Calculated properties

Ruddlesden–Popper TiPrNaO$_4$(100) slab, TiPrNaO4 termination above TiPrNaO4, from the bulk band edges | r2SCAN (remark: 4f levels left out) | electron affinity 2.11 eV
BeSiAsP (Cc, #9), $\mathrm{O_{As}}$ | HSE06 (remark: further charges may be stable) | transition level above valence band (+1/-1) 1.29 eV | transition level below conduction band (+1/-1) 0.42 eV
vacancy-ordered double perovskite Cs$_2$TeI$_6$, $\mathrm{V_{Te}}$, in equilibrium with the phases into which the crystal would decompose | r2SCAN+rVV10 with HSE06 band edges | formation energy with Fermi level at valence band top (charge -2) 5.35 eV | formation energy with Fermi level at valence band top (charge -3) 7.46 eV | formation energy with Fermi level at valence band top (charge -4) 9.54 eV
Bi$_2$Ba$_4$O$_9$(10-2) slab (P-1, #2), O termination above 2 O, from the bulk band edges | r2SCAN | ionization energy 4.53 eV
Mg3TeO6 (R-3), C on O's site, site 18f at 0.03 0.2 0.4 | r2SCAN with HSE06 band edges (remark: further charges may be stable) | transition level above valence band (+4/+3) 1.59 eV | transition level below conduction band (+4/+3) 3.51 eV | transition level above valence band (+3/+2) 1.72 eV | transition level below conduction band (+3/+2) 3.38 eV | transition level above valence band (+2/+1) 2.51 eV | transition level below conduction band (+2/+1) 2.59 eV
In$_{0.75}$Bi$_{0.25}$N (P6$_3$mc, #186), random solid solution | r2SCAN (remark: The cell didn't keep the structure that is given, since its atoms moved up to 1.4 Å from their sites, so its values are those of a distorted form) | formation energy 0.18 eV per atom
Bi$_2$Mg$_2$Sr (P-3m1, #164), magnesium interstitial migration, ion charge: 2, path: the easiest that leads in all three directions | r2SCAN+rVV10 on a learned potential's paths | migration barrier in all three directions 2.16 eV
SnB$_4$O$_7$ (Pmn2$_1$, #31), $\mathrm{Be_{B}}$, site 4b at 0.25 0.82 0.91 | r2SCAN with HSE06 band edges (remark: further charges may be stable) | emission width at 300 K (electron capture at charge 0) 0.76 eV